DFT results

the reaction IrCp(CO)2* → IrCp(CO)* + CO* on Ir(211) precovered with 1.6 (Cp) per nm², 1.82 nm² cell by RPBE//rev-vdW-DF2 -> barrier height from the adsorbed reactant to the transition state 0.00 eV, apparent activation energy relative to the gas-phase reactant -2.12 eV, transition-state destabilization relative to the clean surface, both energies referenced to the gas (positive = less stable) 0.49 eV
reaction MoO2(acac)2* → MoO2(acac)* + acac* on Mo(321) precovered with 7.8 O per nm², 1.67 nm² cell, acac: acetylacetonate by r²SCAN+rVV10//rev-vdW-DF2 (remark: the same calculation in rev-vdW-DF2 missed its lab check on clean surfaces' barriers; DFT didn't follow the whole path) -> barrier height from the adsorbed reactant to the transition state 1.15 eV, apparent activation energy relative to the gas-phase reactant -3.19 eV
surface reaction CH3CH2OH* → CH2CH2OH* + H* over Rh(111) at a Me-amd coverage of 2.5 per nm², 1.57 nm² cell, Me-amd: N,N'-dimethylacetamidinate by rev-vdW-DF2 (remark: this method missed its lab check on clean surfaces' barriers) -> barrier height from the adsorbed reactant to the transition state 0.87 eV, transition-state energy relative to the separately adsorbed products 0.70 eV
dissociation of adsorbed Si2H6 into 2 adsorbed SiH3 on Ru(0001) at a Cl precoverage of 5.9 nm⁻², slab cell with a surface area of 1.02 nm² by r²SCAN+rVV10//rev-vdW-DF2 (remark: the same calculation in rev-vdW-DF2 missed its lab check on clean surfaces' barriers; an adsorbate has partly split; it may split as it lands; the barrier may be too low, as DFT didn't follow the whole path) -> barrier height from the adsorbed reactant to the transition state 0.45 eV
reaction Al(CH3)2Cl* → Al(CH3)2* + Cl* on Al-terminated θ-CuAl2(001) precovered with 2.2 dmap per nm², 1.83 nm² cell, dmap: 1-dimethylamino-2-propoxide by RPBE//rev-vdW-DF2 (remark: the surface itself rearranges; getting through the layer probably has a higher barrier) -> barrier height from the adsorbed reactant to the transition state 1.00 eV, apparent activation energy relative to the gas-phase reactant 0.60 eV